DFT results

When an In atom (bonded to 5 O at 2.09 to 2.21 Å) in a-InGaZnO4 at a low density of 5.24 g/cm³ (melt-quench model no. 5, without defects) is calculated with HSE06 on r²SCAN geometries (remark: such values missed their lab check, which had only other elements; a learned potential made the glass), the ¹¹⁵In quadrupolar coupling constant C_Q is 195 MHz.